Calculated properties

TASK predicts that extra O atom at an interstitial site near the amorphous Al2O3/amorphous InGaZnO4 interface (on the amorphous InGaZnO4 side of interface 2 at 0.5 Å, 1 O + 1 Zn neighbours in the +2 state and 1 Al + 2 In + 1 Zn in the -2 state) (remark: one site in one model; a metastable level in HSE06; the glass itself may hold the carrier; the same calculation in HSE06 missed its lab check) has a transition level above valence band of amorphous InGaZnO4 (+1/0) of 0.58 eV.
r2SCAN meta-GGA gives vacancy-mediated migration of Ga in Al3Ni2 [P-3m1] (occupying the Al lattice site, associated with a missing Al atom) (remark: not checked against measurements) a solute-vacancy binding energy (positive if they attract) of 0.09 eV.
DD-PBE0 on HSE06 geometries predicts that Cu on Ge's site in diamond-cubic Ge [Fd-3m] (at the measured lattice, charge 0, spin 1/2, about Cs symmetry, nucleus: Ge with 1 Cu at 2.36 Å and 3 Ge at 2.43 to 2.48 Å, 2.36 Å from the atom with the most spin, mean of 2 alike) (remark: probably depends on the cell's size; sensitive to the k-mesh) has a net spin on the atom (in its Voronoi cell) of 0.097 electrons.
rev-vdW-DF2//r2SCAN+rVV10 gives fluorinated α-Al2O3(0001) with 15.3 μ-F per nm², after adsorbing 4.4 HF/nm² (surface area of 1.37 nm² per cell) (remark: a rebuilt layer, which a real surface needn't reach) a shift of the vacuum level from the unmodified surface (against the potential deep in the slab) of 0.19 eV.
BEEF-vdW on rescaled rev-vdW-DF2 geometries gives Sc in place of one Si atom 3.0 Å below the Si-terminated NiSi2(111) surface (remark: the same calculation in rev-vdW-DF2 missed its lab check on pure metals) a substitution energy (Sc taken from solid Sc, Si returned to solid Si) of -0.87 eV and a segregation energy (from the like site 4.6 Å deep, negative if this site is favored) of -0.28 eV.
r2SCAN+rVV10 gives polar orthorhombic (Pca21) ZrO2 with N on 3.12% of the anion sites and Cl on 3.12% of the anion sites (Zr32O60N2Cl2 periodic cell, no epitaxial constraint, relaxed lattice) (remark: not checked against measurements) a Hill bulk modulus of 201 GPa and a Hill shear modulus of 103 GPa.
rev-vdW-DF2 predicts that the band of the Mo-Cl stretch of Cl bonded to Mo (mixed with the wag of NH2 bonded to Si; motion of the slab's own bonds; 2 modes per cell) at the reacting site after the step N-H* + MoO2Cl2 → N-MoO2Cl* + HCl on fully passivated Si(100)-2×1 with one NH2 on each dimer atom along one side of the row and one H on each along the other (in-plane cell area of 1.2 nm²) (remark: not checked against measurements; the product may have lower forms) has an infrared intensity (per cell, field normal to the surface) of 29 km/mol.
DFT (PBEsol) predicts that the band of the symmetric C-H stretch of CH2 bonded to C and O (mixed with the symmetric C-H stretch of CH3 bonded to C; one mode per cell) at the reacting site after the step O-H* + SiMe3(OEt) → O-SiMe2(OEt)* + CH4 on a-SiO2 surface at a coverage of 4.1 OH/nm² (in-plane cell area of 1.5 nm²) (remark: one small patch, and a learned potential made the glass; the product may have lower forms) has a mean length of the stretching bonds of 1.105 Å.
DD-r2SCAN predicts that Pt on In's site in zinc-blende InP [F-43m] (net spin 2 μB at charge +1 and 3 μB at charge 0) (remark: the spin is unsure; such values missed their lab check) has a vertical emission energy if radiative (electron capture at charge +1) of 1.01 eV, a vertical photoionization energy (electron release from charge 0) of 1.26 eV, a vertical emission energy if radiative (hole capture at charge 0) of 0.22 eV and a vertical photoionization energy (hole release from charge +1) of 0.47 eV.
CCSD(T)//ωB97X-D3(BJ) predicts that the gas-phase dissociative electron attachment e⁻ + GaMe2(SiMe3) → GaMe2⁻ + SiMe3 (remark: not checked against measurements) has a thermochemical threshold energy at 0 K of 1.95 eV.
r2SCAN with semicore states predicts that an O atom (bonded to 2 In and 1 Ga at 1.97 to 2.06 Å) in a-InGaO (In:Ga = 1:1) (pristine, quenched model 5) (remark: such values missed their lab check; a learned potential made the glass) has a quadrupole coupling C_Q of ¹⁷O of 4.10 MHz.
HSE06 hybrid DFT predicts that a N_O-Ta_Zr pair in monoclinic O2Zr [P21/c] (global-minimum configuration found for each charge state) (remark: not checked against measurements) has a relaxation volume (charge -1, Fermi level at the valence band top) of -0.5 Å³ and a relaxation volume (charge -1, Fermi level at the conduction band bottom) of 0.1 Å³.
DD-PBE0 on HSE06 geometries gives Ti on Hf's site next to a vacancy of O in HfSiO4 [I41/amd] (charge -2, spin 1, about Cs symmetry, nucleus: Si with 4 O at 1.58 to 1.65 Å, 3.16 Å from the atom with the most spin) a net spin on the atom (in its Voronoi cell) of 0.004 electrons.
HSE06//r2SCAN+rVV10 predicts that the removal of one surface atom as CF(g) on initially bare diamond(100), with symmetric dimers (2×1), after adsorbing 11.9 HF per nm² (surface area of 1.01 nm² per cell) (remark: not checked against measurements; an upper bound; r2SCAN+rVV10's magnetism here may be an artefact) has a removal energy (at the easiest site found, with any ligands taken from the surface) of 9.31 eV.
r2SCAN meta-GGA predicts that an extra Cl atom in amorphous Ru80P20 (in one cell, at the highest saddle of the easiest endless path, with nearby atoms Ru 2.25, Ru 2.27, Ru 2.29, Ru 2.37 Å away, without zero-point energy) (remark: not checked against measurements; a site's energy may be too low, if the glass itself settled; a most stable site has a host atom moved to another place, and a lower one may have been missed; for H in metallic glasses such barriers are mostly above the measured ones; a learned potential made the glass) has an activation energy of diffusion of 1.99 eV.
BEEF-vdW on rev-vdW-DF2 geometries gives an ordered monolayer of the phosphonic acid C12H27O3P (R-PO(OH)2 → RPO3H* + ½ H2, R = dodecyl) on clean Ru(10-10) single-crystal surface (coverage 4.36 molecules nm⁻², 1 per surface cell) (remark: not checked against measurements) a reaction energy per molecule (from the uncoated surface and the gas, negative if favourable) of -2.78 eV and a work function of the uncoated surface of 4.96 eV.
LDA on r2SCAN+rVV10 geometries gives a freestanding (001)-oriented ZrO2 thin film 6 cation layers thick, cut from the ferroelectric orthorhombic Pca2_1 phase (polar axis c, each 1 by 2 cell of 53 Å² takes up 2 OH⁻ on the positive face and as many H⁺ on the negative, and has 1 O vacancy plus mid-film doping with 2 Nd for Zr) (remark: not checked against measurements; includes a rearrangement of a face) a solution energy (taking up hexagonal Nd2O3 and giving off monoclinic ZrO2) of -0.113 eV per Nd.
binary-encounter-Bethe (BEB) theory on G0W0 levels//ωB97X-D3(BJ) predicts that gaseous BCl2(NMe3) (name: dichloro(trimethylamine)boron) (remark: not checked against measurements) has an electron energy at the peak of the ionization cross section of 70 eV.
r2SCAN meta-GGA gives V_O near the interfaces of a Hf0.5Zr0.5O2/SiO2 bilayer on Si(001) (1.0 Å inside the a-SiO2 layer, measured from interface 4 at the lower Si (001) face, site with 2 Si neighbours) (remark: one site in one model; one charge is only metastable; the same calculation in HSE06 missed its lab check) a transition level above valence band of Si (+1/0) of -1.36 eV.
r2SCAN meta-GGA gives an O atom (bonded to 2 Ga and 1 Zn; 3.28 Å from the defect) at an O vacancy with one H 2.6 Å away (charge -1; as H on metal; the missing O was bonded to 1 Ga and 3 Zn; the metals nearest to the vacant site are Ga at 1.5 Å, Zn at 1.7 Å, Zn at 1.8 Å, Zn at 3.0 Å and Ga at 3.3 Å) in amorphous oxide with a metal composition of In:Ga:Zn = 1:3:2 (remark: such values missed their lab check; a learned potential made the glass; metals trap two of the electrons, and in HSE06 such forms are almost never as stable as charge +1) a quadrupole coupling C_Q of ¹⁷O of 5.84 MHz and a field-gradient asymmetry η of 0.51.
r2SCAN with semicore states gives an O atom (bonded to 1 In and 2 Ga at 1.80 to 2.46 Å) in a-InGaO (In:Ga = 1:5) (pristine, quenched model 6) (remark: such values missed their lab check; a learned potential made the glass) a quadrupole coupling C_Q of ¹⁷O of -4.91 MHz.
HISS predicts that a substitutional manganese impurity at the yttrium site in cubic yttrium oxide (Y sublattice position coordinated by 6 O atoms, mean separation 2.28 Å, total spin magnetization 3 μB (charge state +1), 4 μB (charge state 0)) (remark: such values missed their lab check) has a vertical emission energy if radiative (electron capture at charge +1) of 2.52 eV and a vertical photoionization energy (electron release from charge 0) of 5.86 eV.
r2SCAN+rVV10 predicts that the W/o-Hf0.5Zr0.5O2/W stack in short circuit ((001)-oriented Pca2_1 film, (110)-oriented metal) (8 cation planes thick, ordered alloy, bcc W strained to fit the film, abrupt single-domain model, polarization counted from cubic fluorite, polarized from bottom to top, with one added O atom in the bottom electrode, one per 79 Å², neutral cell, planes counted from the interface that the polarization points away from) (remark: not checked against measurements; the added atom left the layer that it was put in) has a density of states at the Fermi level in cation plane 1 of 0.096 per eV per cation, a density of states at the Fermi level in cation plane 2 of 0.0058 per eV per cation, a density of states at the Fermi level in cation plane 3 of 0.00028 per eV per cation, a density of states at the Fermi level in cation plane 4 of 2.4e-05 per eV per cation, a density of states at the Fermi level in cation plane 5 of 4.7e-05 per eV per cation and a density of states at the Fermi level in cation plane 6 of 0.00056 per eV per cation.
RPBE on r2SCAN geometries gives the point defect Ge_i in NZr [Fm-3m] (remark: not checked against measurements; it pushes an atom of N off its site) a solution energy (against bulk Ge) of 7.87 eV.
G0W0@ωB97X-D3(BJ)//ωB97X-D3(BJ) gives gaseous Mo(CO)3 (name: tricarbonylmolybdenum) (remark: not checked against measurements) a binding energy of occupied level 7 (counted from the highest, with levels of like energy grouped) of 18.2 eV and a binding energy of occupied level 8 (counted from the highest, with levels of like energy grouped) of 33.5 eV.
HISS predicts that an O vacancy near the interface of amorphous ZrO2 on amorphous Al2O3 (5.2 Å into the amorphous Al2O3 from interface 1, total charge +2, reaction: H in the O vacancy + H on a nearby anion → the vacancy + H2) (remark: one path at one site in one model; not checked against measurements) has a forward barrier of 1.10 eV.
r2SCAN meta-GGA gives ordered Sc-for-Cu substitution (1 per 16 Cu sites) in Cu [Fm-3m] (neutral Cu15Sc cell of space group Im-3m, uniaxial tension along [110], other stress components relaxed) a strain energy (at 7.5% tensile strain) of 15.6 meV/atom and a strain energy (at 10% tensile strain) of 21.6 meV/atom.
r2SCAN on r2SCAN+rVV10 geometries predicts that the reaction Si-Si + H2 → Si-H + H-Si of one molecule with one Si-Si bond in Si40O70 model of amorphous SiOₓ with x = 1.75 (for the bond with the lowest-energy transition state found) (remark: barely checked against measurements; the glass is a bond-switching model; probably about 0.2 eV too low, to judge by coupled cluster on molecules) has an activation barrier (from the molecule's lowest state beside the bond) of 2.36 eV.
LC-ωPBE-D3(BJ)/SMD//B3LYP-D4 gives aqueous germanium–hydrogen bond oxidation in the Ge(SiH3)3–H cluster model of SiGe with H2SO5 as the oxidant (+3 explicit H2O, [preassociated etchant] = 1 M, one-step oxidation) (remark: this method missed its lab check; B3LYP-D4 and ωB97M-V disagree, so the saddle may be misplaced; ωB97M-V's barriers for Ge and SiGe are far above those from measured etch rates) a Gibbs energy barrier at 25 °C (largest rise from the reactants or any minimum reached first) of 138.5 kJ/mol and a log10 of the Eyring rate per bond in s⁻¹ (25 °C, 1 mol/L of preassociated etchant) of -11.5.
rev-vdW-DF2 gives an ordered monolayer of the amine C8H19N (R-NH2 → RNH2*, R = octyl) on adsorbate-free rutile-type GeO2(110) (coverage 2.8 molecules nm⁻², 1 per surface cell) (remark: this kind of calculation missed its lab check; sensitive to the slab's thickness) a monolayer thickness (from the uncoated surface's top atom to the molecules', not counting H) of 5.9 Å.
LAK on r2SCAN geometries predicts that an O atom (of a hydroxyl; neighbours Ga at 1.88 Å (which has 4 O), In at 2.15 Å (6 O); H at 0.988 Å; 0.99 Å from the defect) at interstitial H (charge +1; as a hydroxyl; nearest metals Ga at 2.4 Å, In at 2.5 Å, Ga at 2.5 Å, Ga at 2.8 Å and Ga at 3.0 Å) in amorphous In-Ga-Zn oxide (In:Ga:Zn = 2:3:1) (remark: such values missed their lab check; a learned potential made the glass; includes a lasting rearrangement of the glass; the sign means little, as η is near 1) has a quadrupole coupling C_Q of ¹⁷O of -5.51 MHz and a field-gradient asymmetry η of 0.86.
DFT-LDA predicts that GaN, layered hexagonal, buckling suppressed by constraint, Dy dopant on 4.17% of cation sites (fully relaxed Ga46Dy2N48 supercell, one special quasi-random structure) (remark: not checked against measurements) has a lattice constant a of 3.310 Å and a lattice constant c of 4.668 Å.